Calculated properties

ωB97X-D3(BJ) predicts that gaseous AsH(iPr)⁺ (singlet, rearranged, cation of: hydrido(isopropyl)arsenic) has a minimum interatomic separation between As and H of 1.517 Å and a minimum interatomic separation between As and C of 1.934 Å.